First-principles data

(100) silicon substrate, originally bare with buckled dimers in a p(2×2) pattern, that has taken up 1.7 × 10¹⁴ HBr/cm², recoil ejection of H from the surface, momentum imparted along the outward normal to H lying 0.64 Å below the uppermost atom and held to the surface by 1 H-Si bond, 1.18 nm² surface cell at 0 K by r²SCAN molecular dynamics (remark: this method missed its lab check on differences between elements' cohesive energies; from the kinematics of one elastic head-on hit from behind, so not a sputtering threshold) -> minimum He projectile energy E_min for the threshold recoil 5.61 eV, minimum Ne projectile energy E_min for the threshold recoil 19.9 eV, minimum Ar projectile energy E_min for the threshold recoil 37.5 eV, minimum Kr projectile energy E_min for the threshold recoil 76.7 eV, minimum Xe projectile energy E_min for the threshold recoil 119 eV, minimum incident electron energy to transfer the threshold recoil energy 1.65 keV
α-quartz SiO2(10-10) with 7.6 vicinal silanols per nm², recoil ejection of O from the surface, kick along the outward normal to the O atom, which has 2 O-Si bonds to the surface and lies 1.12 Å below the highest atom, 1.31 nm² cell at 0 K by r²SCAN molecular dynamics (remark: not checked against measurements; from the kinematics of one elastic head-on hit from behind, so not a sputtering threshold) -> minimum He projectile energy E_min for the threshold recoil 18.6 eV, minimum Ne projectile energy E_min for the threshold recoil 12.1 eV, minimum Ar projectile energy E_min for the threshold recoil 14.6 eV, minimum Kr projectile energy E_min for the threshold recoil 22.1 eV, minimum Xe projectile energy E_min for the threshold recoil 30.7 eV, minimum incident electron energy to transfer the threshold recoil energy 80.4 keV